First-principles data

Formula & Space group & Method & Remark & E − E(P-62m ordering) [meV/atom] \\
\hline
NbMoC2 & P-6 & HSE06 & doubtful: it includes the strain energy of another functional's geometry & -0.012 \\
Ba2PbBr3I3 & P3 & HSE06 & - & -5.065 \\